DFT results

A sheet of SnGeSe4 was studied in DFT (PBE) (remark: doubtful: it includes the strain energy of another functional's geometry), where its formation energy equals -0.2 eV per atom.
Within LAK, ordered Hg0.5Mg0.5Se (space group P3m1, trigonal) (remark: doubtful: it includes the strain energy of another functional's geometry) is found to have a formation energy of -0.7 eV per atom.
Within AM05, RuSi (space group Fm-3m, cubic) is found to have a formation energy of 0.0 eV per atom. Measurements on RuSi (phase not stated) find a formation enthalpy of -67 kJ/mol, or -0.347 eV/atom (298 K).
AgCuSn (space group P3m1, trigonal) was studied in DFT (PBE), where its formation energy equals 0.2 eV per atom.